First-principles data

RbBr2Cl in Pnma; G0W0@r2SCAN (with r2SCAN's spin-orbit coupling added); calculated lowest direct G₀W₀ quasiparticle gap including SOC: 4.75 eV; calculated offset of the smallest direct gap above the band gap in G0W0 with SOC: 0.06 eV
BN in P-6m2; G0W0@r2SCAN (without spin-orbit coupling, for such light atoms); calculated lowest direct G₀W₀ quasiparticle gap including SOC: 6.82 eV; calculated offset of the smallest direct gap above the band gap in G0W0 with SOC: 0.26 eV
BiO2 in C2/c; G0W0@r2SCAN (with r2SCAN's spin-orbit coupling added); calculated lowest direct G₀W₀ quasiparticle gap including SOC: 2.58 eV; calculated offset of the smallest direct gap above the band gap in G0W0 with SOC: 0.09 eV
Cd5Te4Cl2 in R3m; G0W0@r2SCAN (with r2SCAN's spin-orbit coupling added); calculated lowest direct G₀W₀ quasiparticle gap including SOC: 1.66 eV; calculated offset of the smallest direct gap above the band gap in G0W0 with SOC: 0.00 eV
CsAlSbI7 in P3m1; G0W0@r2SCAN (with r2SCAN's spin-orbit coupling added); calculated lowest direct G₀W₀ quasiparticle gap including SOC: 2.86 eV; calculated offset of the smallest direct gap above the band gap in G0W0 with SOC: 0.00 eV
anti-Ruddlesden-Popper Ba4Sb2O in I4/mmm; G0W0@r2SCAN (with r2SCAN's spin-orbit coupling added); calculated lowest direct G₀W₀ quasiparticle gap including SOC: 1.33 eV; calculated offset of the smallest direct gap above the band gap in G0W0 with SOC: 0.00 eV
CsNaTe in P4/nmm; G0W0@r2SCAN (with r2SCAN's spin-orbit coupling added); calculated lowest direct G₀W₀ quasiparticle gap including SOC: 3.71 eV; calculated offset of the smallest direct gap above the band gap in G0W0 with SOC: 0.10 eV
MgCdSn2P4 in I-4; G0W0@r2SCAN (with r2SCAN's spin-orbit coupling added); calculated lowest direct G₀W₀ quasiparticle gap including SOC: 1.72 eV; calculated offset of the smallest direct gap above the band gap in G0W0 with SOC: 0.00 eV
SrAuSF in Cmme; G0W0@r2SCAN (with r2SCAN's spin-orbit coupling added); calculated lowest direct G₀W₀ quasiparticle gap including SOC: 2.13 eV; calculated offset of the smallest direct gap above the band gap in G0W0 with SOC: 0.08 eV
Ba2H3I in P-3m1; G0W0@r2SCAN (with r2SCAN's spin-orbit coupling added); calculated lowest direct G₀W₀ quasiparticle gap including SOC: 4.46 eV; calculated offset of the smallest direct gap above the band gap in G0W0 with SOC: 0.44 eV
Ca2ScVO6 in R3; G0W0@r2SCAN; calculated lowest direct G₀W₀ quasiparticle gap including SOC: 3.58 eV; calculated offset of the smallest direct gap above the band gap in G0W0 with SOC: 0.00 eV
InAlS3 in Cmc21; G0W0@r2SCAN (with r2SCAN's spin-orbit coupling added); calculated lowest direct G₀W₀ quasiparticle gap including SOC: 3.48 eV; calculated offset of the smallest direct gap above the band gap in G0W0 with SOC: 0.11 eV
Ca2ScNbO6 in P21/c; G0W0@r2SCAN (with r2SCAN's spin-orbit coupling added); calculated lowest direct G₀W₀ quasiparticle gap including SOC: 5.42 eV; calculated offset of the smallest direct gap above the band gap in G0W0 with SOC: 0.00 eV
Tl2SBr6 in Fm-3m; G0W0@r2SCAN (with r2SCAN's spin-orbit coupling added); calculated lowest direct G₀W₀ quasiparticle gap including SOC: 2.47 eV; calculated offset of the smallest direct gap above the band gap in G0W0 with SOC: 0.20 eV
BiPO4 in I41/a; G0W0@r2SCAN (with r2SCAN's spin-orbit coupling added); calculated lowest direct G₀W₀ quasiparticle gap including SOC: 4.86 eV; calculated offset of the smallest direct gap above the band gap in G0W0 with SOC: 0.02 eV
K2SiTe3 in P-1; G0W0@r2SCAN (with r2SCAN's spin-orbit coupling added); calculated lowest direct G₀W₀ quasiparticle gap including SOC: 2.75 eV; calculated offset of the smallest direct gap above the band gap in G0W0 with SOC: 0.12 eV